DFT results

triclinic hydrazinium cadmium sulfate (Cd(N2H5)2(SO4)2) in P-1
functional: r2SCAN+rVV10
stiffness matrix element C24: -4.2 GPa
stiffness matrix element C25: 5.1 GPa
stiffness matrix element C26: 8.0 GPa
stiffness matrix element C34: -5.7 GPa
stiffness matrix element C35: -1.1 GPa
stiffness matrix element C36: -6.0 GPa

Hf2NiP in P21/m
functional: r²SCAN
stiffness matrix element C44: 130 GPa
stiffness matrix element C55: 96.3 GPa
stiffness matrix element C66: 115 GPa
stiffness matrix element C15: -5.2 GPa
stiffness matrix element C25: 4.3 GPa
stiffness matrix element C35: -13.8 GPa

monoclinic In5Ni2Ti4 in P2/m
functional: r²SCAN
stiffness matrix element C11: 181 GPa
stiffness matrix element C12: 63.1 GPa
stiffness matrix element C13: 60.3 GPa
stiffness matrix element C22: 176 GPa
stiffness matrix element C23: 66.4 GPa
stiffness matrix element C33: 189 GPa

orthorhombic PdRuLa2 in Amm2
functional: r²SCAN
stiffness matrix element C11: 79.3 GPa
stiffness matrix element C12: 56.9 GPa
stiffness matrix element C13: 69.9 GPa
stiffness matrix element C22: 78.8 GPa
stiffness matrix element C23: 54.3 GPa
stiffness matrix element C33: 94.9 GPa

monoclinic BaAgS2O8 in C2/m
functional: r²SCAN
stiffness matrix element C46: 5.1 GPa

orthorhombic AlYBa2Te5 in Cmc2_1
functional: r2SCAN+rVV10
stiffness matrix element C44: 11.5 GPa
stiffness matrix element C55: 31.2 GPa
stiffness matrix element C66: 20.7 GPa

Ag2HgO2 in P43212
functional: r²SCAN
stiffness matrix element C11: 61.7 GPa
stiffness matrix element C12: 37.7 GPa
stiffness matrix element C13: 54.1 GPa
stiffness matrix element C33: 105 GPa
stiffness matrix element C44: 18.4 GPa
stiffness matrix element C66: 9.5 GPa

tetragonal Zn2MgSc3 in P4/mmm
functional: r²SCAN
stiffness matrix element C11: 106 GPa
stiffness matrix element C12: 47.4 GPa
stiffness matrix element C13: 56.7 GPa
stiffness matrix element C33: 73.1 GPa
stiffness matrix element C44: 68.7 GPa
stiffness matrix element C66: 54.3 GPa